Computed values

Formula  Symmetry  Theory  Total magnetic moment per atom [Bohr magnetons per atom]
As2C2Ta3  R-3m  r²SCAN  0.00
famatinite-type As4GaIn3  -  r²SCAN  0.00